## cubic perovskite SnSrO$_3$
rev-vdW-DF2 results
remark: without LO-TO splitting
highest optical phonon frequency at Γ: 632 1/cm

## WS$_2$, ultrathin sheet, ε$_{biax}$ = -0.75% in plane
DFT (r2SCAN) results
remark: without LO-TO splitting
highest optical phonon frequency at Γ: 440 1/cm